Calculated properties

HSE06 + transition-state theory with a kT/h prefactor run on threefold-coordinated As with a dangling bond, bonded to one As, one Ga and one In, near the interface of Al2O3 on the As-terminated In0.5Ga0.5As(001) surface, 1.4 Å into the In0.5Ga0.5As from interface 2, the lower As-terminated (001) face of In0.5Ga0.5As against Al2O3, total charge -1, reaction: As-H + H in a bond of the channel → bare As + H2 (remark: one path at one site in one model; the bonds that change differ from those named; not checked against measurements) finished: log10 of the zero-point-corrected forward rate per second (at 125 °C) = -2.8, log10 of the zero-point-corrected forward rate per second (at 400 °C) = 3.8, log10 of the zero-point-corrected reverse rate per second (at 125 °C) = -1.8, log10 of the zero-point-corrected reverse rate per second (at 400 °C) = 4.4
optB88-vdW//r2SCAN+rVV10 run on amorphous SiO2 film surface with an areal OH density of 4.1/nm², reaction O-[C4H12NSi]* + HfCp2Cl2 → O-Hf(C5H5)2Cl* + [C4H12NSi]Cl (HfCp2Cl2 = dichlorobis(cyclopentadienyl)hafnium) at a full inhibitor layer of bis(dimethylamino)dimethylsilane (bound by SiMe2(NMe2)2 + H* → SiC4H12N* + C2H7N; 2.1 per nm²), less one molecule per cell,, simulation cell cross-section 1.45 nm² (remark: not checked against measurements; one patch of a glass that a learned potential made; the reference layer relaxed to a lower form; the slab has a lower form) finished: reaction energy (from the separated reactants to the adsorbed products) = -0.32 eV, reaction energy (from the separated reactants to the separated products) = 0.17 eV
DFT-LDA run on lanthanum-doped ZrO2 in the polar Pca2_1 phase, La on 6.25% of cation sites with compensating V_O on 1.56% of O sites, (111) film, -1% biaxial strain, Zr30La2O63 SQS cell, single domain, axis 1 = long axis, axis 3 ∥ P (fluorite reference) (remark: not checked against measurements) finished: piezoelectric constant d33,f of a clamped film (along its normal) = -3.77 pm/V
B2GP-PLYP-D3(BJ)//ωB97X-D3(BJ) run on gaseous IrF3Cl⁺, singlet, cation of: chlorotrifluoroiridium (remark: a ground state's spin is unsure) finished: electronic energy of the triplet relative to the singlet = 0.04 eV, electronic energy of the quintet relative to the singlet = 0.17 eV